First-principles data

Formula  System  Functional  Remark  Result
Ru contact on InAs(110)  -  r²SCAN with HSE06 band edges  this method failed a lab check: a barrier's change between two contacts on one III–V crystal; this method failed a lab check: a barrier's change between two nitrides or other such compounds on Si or Ge  n-type SBH -0.63 eV; p-type SBH 0.88 eV
Si0.5Ge0.5/Si(110) heterostructure with an interfacial Ge or Si atom replaced by Zn  impurity sheet density 1.19×10¹⁴ cm⁻²  r²SCAN  the alloy is an ordered stand-in  dopant energy on the Si lattice site in the second Si0.5Ge0.5 atomic layer from the interface, relative to the primary interface site 0.00 eV; dopant energy on the Ge lattice site in the second Si0.5Ge0.5 atomic layer from the interface, relative to the primary interface site 0.04 eV; relative energy (Ge site in bulk-like Si0.5Ge0.5 vs. main interface site) -0.02 eV; relative energy (Si site in bulk-like Si0.5Ge0.5 vs. main interface site) -0.04 eV
AlFe/HfO2  -  r²SCAN  a learned potential made the glass  Φm of the separated electrode 4.124 eV; unrelaxed Wad 2.076 J m⁻²
tetragonal Sm2O2Te(103) with a cubic TiW(111) [bcc (111)] overlayer  -  r²SCAN+rVV10  this method failed a lab check: work of separation  work of separation per unit area 1.83 J m⁻²
bilayer GaS  -  r²SCAN+rVV10  -  interfacial normal stiffness 47.2 GPa/nm; shear stiffness 12.9 GPa/nm; z_min(upper-layer nuclei) − z_max(lower-layer nuclei) 3.215 angstrom
tetragonal BaHfN2(001) with a CsCl-type HoHg(100) overlayer  -  r²SCAN+rVV10  -  minimum atom–atom distance between film and substrate 2.27 angstrom; interface dipole Δ 3.04 eV
hexagonal YB2(11-20) with a cubic LaRh2(100) overlayer  -  r²SCAN+rVV10  -  work of separation per unit area 3.17 J m⁻²; minimum atom–atom distance between film and substrate 2.00 angstrom; work function difference (film minus the substrate) 0.83 eV
Fm-3m PbS(100) on Fm-3m PbSe(100)  -  r²SCAN+rVV10 with HSE06 band edges  -  barrier height for holes going from the film to the substrate -0.03 eV
Fddd TiGe2(111) on R-3m CuGaO2(01-12)  -  r²SCAN+rVV10  -  minimum atom–atom distance between film and substrate 2.20 angstrom; interface dipole Δ 0.11 eV
cubic AgBr(100) with a γ′-Cu3Al(001) overlayer  -  r²SCAN+rVV10  this method failed a lab check: work of separation  work of separation per unit area 1.39 J m⁻²
hexagonal AlN(11-20) with a rhombohedral MnTiO3(01-12) overlayer  -  r²SCAN+rVV10  -  work of separation per unit area 3.26 J m⁻²; minimum atom–atom distance between film and substrate 1.77 angstrom; interface dipole Δ -0.16 eV
tetragonal LaCuOSe(100) with a δ-Ni2Si(001) overlayer  -  r²SCAN+rVV10  this method failed a lab check: work of separation  work of separation per unit area 1.61 J m⁻²
film of In(101) on TeO2(101)  -  r²SCAN+rVV10  this method failed its lab check  interface separation energy 0.52 J m⁻²; metal–substrate work of adhesion Wa (not exceeding 2σ_metal) 0.52 J m⁻²; contact angle θ 89 deg
I41/a SrWO4(112) on I4/mmm Ba2ZrS4(110)  -  r²SCAN+rVV10 with HSE06 band edges  -  barrier height for holes going from the film to the substrate -1.97 eV; barrier height for electrons going from the substrate to the film 2.62 eV
orthorhombic NiSi(001) with an orthorhombic ScAlN2(010) overlayer  -  r²SCAN+rVV10  carriers leaked into the film; this method missed its lab check  cross-plane DC dielectric constant of the film 9.84
ZrNi3 contact on AlP(001)  -  r²SCAN  -  specific interface energy γi 0.88 J m⁻²